Simulation summary

[r²SCAN-D4//ωB97X-D3(BJ)] the gas-phase dissociative ionization e⁻ + MoCpH(CO) → MoCp(CO) + H⁺ + 2 e⁻ (remark: not checked against measurements; a ground state's spin is unsure): 0 K thermochemical limit for the reaction = 16.29 eV
[r²SCAN-D4//ωB97X-D3(BJ)] gas-phase dissociative electron attachment e⁻ + Mo(EtCp)(CO)(NO) → Mo(EtCp)(CO) + NO⁻ (remark: not checked against measurements): 0 K thermochemical limit for the reaction = 3.44 eV
[B2GP-PLYP-D3(BJ)//ωB97X-D3(BJ)] gas-phase dissociative ionization e⁻ + AlH(vinyl) → Al(vinyl)⁺ + H + 2 e⁻ (remark: not checked against measurements): 0 K thermochemical limit for the reaction = 9.67 eV
[B2GP-PLYP-D3(BJ)//ωB97X-D3(BJ)] gas-phase dissociative electron attachment e⁻ + Ta(NtBu)(NEtMe) → Ta(NEtMe)⁻ + NtBu (remark: not checked against measurements): 0 K thermochemical limit for the reaction = 6.22 eV